DFT results

* potassium tetrafluoroiodate (KIF$_4$) [C2/m, #12]: PBE0 net moment 0.00 μB/atom
* Gd(OH)$_3$·H$_2$O [P2$_1$, #4]: r²SCAN+rVV10 largest atomic moment 6.90 μB, magnetisation 0.00 T, lead of parallel spins over the best other order -0.8 meV per magnetic atom
* Cu$_3$CrF$_{12}$ [R-3c, #167]: r²SCAN+U volume 11.2 Å³/atom
* Pr$_6$O$_8$(O$_2$) [P1, #1]: DFT (r2SCAN) (remark: 4f levels left out) calculated band gap 3.86 eV
* KCo$_4$O$_8$ [I4/m, #87]: DFT (r2SCAN) energy of formation -1.36 eV/atom
* Cs2KMoF6 [Fm-3m]: r²SCAN+U density 4.36 g/cm³, energy above competing phases -59 meV/atom; vs experimental value: density 4.32 g/cm³ (elpasolite, powder)
* Be2Cr3F13 [R-3m]: r²SCAN+U density 2.03 g/cm³, energy above competing phases 29 meV/atom
* W$_2$ReB$_6$ [Cmcm, #63], nonmagnetic calculation: DFT (PBE) volume 9.4 Å³/atom
* HfWN$_3$ [Cmcm, #63]: DFT (r2SCAN) net moment 0.00 μB/atom
* brucite Mg(OH)2 [P-3m1]: rVV10 density 2.37 g/cm³; vs experimental value: density 2.37 g/cm³ (brucite, 298 K)
* MoKrCl$_3$ [P6$_3$/mmc, #194]: hybrid DFT (HSE06) energy of formation -0.93 eV/atom
* CoF4 [I41md], element: Li: the filling of voids (a learned potential's choice of filling) Li atoms taken up per formula unit 0.5